| crystal | symmetry | case | theory | result |
|---|---|---|---|---|
| ordered W0.5Mo0.5Se2 | P-6m2 | (0001) in-plane biaxial strain of +1% | PET-MAD-S 1.6+D3(BJ) (machine-learned potential) | ΔE vs. the undeformed cell 2.617 meV per atom; average of the two in-plane principal stresses (tension taken as positive) 1.974 GPa |
| ordered CsSn0.5Ge0.5I3 | P4/m | uniaxial strain ε = -2% along [001] | SevenNet-l3i5 (machine-learned potential) | ΔE vs. the undeformed cell 1.788 meV per atom; uniaxial stress (tension positive) -0.670 GPa |
| L10 AgAu | P4/mmm | uniaxial strain ε = -3% along [100] | MACE-MPA-0 (machine-learned potential) | ΔE vs. the undeformed cell 4.811 meV per atom; uniaxial stress (tension positive) -3.129 GPa |
| hexagonal close-packed zirconium | - | (0001) in-plane biaxial strain of -2.4% | ADP (force field) | ΔE vs. the undeformed cell 17.74 meV per atom; average of the two in-plane principal stresses (tension taken as positive) -4.965 GPa |
| cubic perovskite barium titanium oxide | - | (001) in-plane biaxial strain of +1.2% | DFT (PBE) | ΔE vs. the undeformed cell 3.451 meV per atom; average of the two in-plane principal stresses (tension taken as positive) 3.488 GPa |
| ordered PbS0.5Se0.5 | - | 2D form, ε_biax = -0.75% in plane | WC | ΔE vs. the undeformed cell 1.401 meV per atom; mean normal membrane stress (tension positive) -0.667 N/m |
| α-titanium aluminium carbide 312 | - | -3% biaxial strain in (0001), no Poisson relaxation | DFT (PBEsol) | ΔE vs. the undeformed cell 34.14 meV per atom; average of the two in-plane principal stresses (tension taken as positive) -15.49 GPa |
| CoIr | Pm | (010) in-plane biaxial strain of -1% | PET-OMat-S (machine-learned potential) | ΔE vs. the undeformed cell 3.827 meV per atom; average of the two in-plane principal stresses (tension taken as positive) -4.817 GPa |
| YCs2AsSe | P-6m2 | (0001) in-plane biaxial strain of +2% | DFT-LDA | ΔE vs. the undeformed cell 7.499 meV per atom; average of the two in-plane principal stresses (tension taken as positive) 1.535 GPa |
| cubic tungstic oxide | - | (001) in-plane biaxial strain of -2% | DFT (PBE) | ΔE vs. the undeformed cell 26.15 meV per atom; average of the two in-plane principal stresses (tension taken as positive) -14.83 GPa |
| GaKSe2 | I-42d | +2.4% biaxial strain in (001), no Poisson relaxation | RPBE | ΔE vs. the undeformed cell 8.575 meV per atom; average of the two in-plane principal stresses (tension taken as positive) 1.405 GPa |
| Sn3TiS8 | R-3m | +2% [1-100] uniaxial strain, lateral dimensions fixed | r2SCAN meta-GGA | ΔE vs. the undeformed cell 2.155 meV per atom; uniaxial stress (tension positive) 1.630 GPa |